| Formula | Symmetry | System | Theory | N(E) within ~0.2 eV of E_F [states/eV per atom] |
|---|---|---|---|---|
| L10 titanium monoaluminide(110) slab | - | film 16.0 angstroms in thickness | GGA-PBE | 0.997 |
| hcp Y | P63/mmc | (10-10) surface, 18.7 Å film | rVV10 | 1.971 |